Crystal, Symmetry, System, Theory, Remark, Electron affinity [eV]
ZrPtSe4, -, sheet, DFT-PBEsol, -, 4.91
AlGaO₃, R3m, "two-dimensional crystal, 1 layer", PBE+D3(BJ), doubtful, 4.40
ordered Ga₀.₅Al₀.₅N(11-20) slab, P3m1, 4.7 Å film, HSE06@PBE, -, 3.37
AlInSc₃N₅(010) slab, Imm2, 6.7 Å film, DFT-HSE06, -, 2.45